{"compound": "Pt2RhAuZn2", "space_group": "I4/mmm, tetragonal", "method": "DFT-r2SCAN", "V/N [Å3/atom]": 14.6}
{"compound": "SrAl4S7", "space_group": "C2/c", "system": "-1% uniaxial strain along [010]", "method": "DFT-r2SCAN", "V/N [Å3/atom]": 24.3}